Simulation summary

InGa3Te2Se2 [P3m1], (0001) biaxial strain, ε = -0.8% by HSE06@PBE => calculated E_gap 1.05 eV
MgHg3S2Te2 [P3m1] by PBE+D3(BJ) => calculated E_gap 0.00 eV
ScTaCl8 [P2] by LDA => calculated E_gap 1.97 eV
NbZrN2 [P3m1], shear strain of +2.25% between the [0001] and [1-100] directions by PBEsol => calculated E_gap 0.00 eV
SnSiO4 [Cc], uniaxially strained by +2.4% along [010], zero transverse strain by PBEsol => calculated E_gap 2.99 eV
CaZn3O4 [Pm] by HSEsol => calculated E_gap 2.79 eV
KRb3Ni2O4 [Amm2], (001) biaxial strain, ε = +2.4% by HSE06 => calculated E_gap 3.89 eV
K6Si2O7 [P21/c], at 16 GPa by PBE0@PBE => calculated E_gap 7.42 eV
HfTaAl3C4 [P-6m2], +1.6% axial strain in the [1-100] direction by PBEsol => calculated E_gap 0.00 eV
MgZnO2 [P3m1], (0001) biaxial strain, ε = -1% by HSE06@PBE => calculated E_gap 3.48 eV; vs experiment: Mg0.5Zn0.5O (alloy): band gap = 4.5 eV (film)
InGaP2 [P3m1], -3% axial strain in the [1-100] direction by PBE => calculated E_gap 0.49 eV; vs experiment: unstrained In0.5Ga0.5P (alloy): band gap = 1.99 eV (13 K, direct)
KI [Fm-3m], at p = 4.5 GPa by HSE06@PBE => calculated E_gap 5.41 eV; vs experiment: KI (B1 (NaCl-type), Fm-3m) at ambient pressure: band gap = 6.2 eV
InGa2Al3N6 [Cm], -0.5% axial strain in the [001] direction by r2SCAN => calculated E_gap 2.51 eV
CoAg2Al [P3m1] by LDA => calculated E_gap 0.00 eV
orthorhombic NiSi [Pnma], +1% axial strain in the [001] direction by PBE => calculated E_gap 0.00 eV; vs experiment: unstrained NiSi (Pnma): band gap = 0 eV (metallic, no gap)
Al2PSb [R3m], (11-20) biaxial strain, ε = -1.6% by HSE06@PBE (remark: doubtful: the step to a band edge, which was taken from another method's bands, may not hold here) => calculated E_gap 0.85 eV